| formula | symmetry | method | D(E) averaged from about 0.4 eV below to about 0.4 eV above EF [states/eV per atom] |
|---|---|---|---|
| PbGe5 | C2/m | RPBE+D3 | 0.199 |